Calculated properties

## La3CuO6 in P2/m
PBEsol results
theoretical smallest direct gap: 1.030 eV

## ruthenium metal (Ru)
r2SCAN results
polycrystalline transverse sound velocity: 4.092 km s⁻¹
θ$_D$^el: 567.1 K
measured: transverse speed of sound 3740 m/s, or 3.74 km/s (hcp), Debye temperature 600 K (hexagonal, approximate)